Boltzmann transport in two models of scattering (r²SCAN's bands fitted to HSE06's, with spin-orbit coupling) predicts that Li3Ti8Co3Ni6Sn8 (space group No. 160) (temperature: 600, bands: hse06, doping: 21) has a two-signed S(600 K) of -201 uV/K.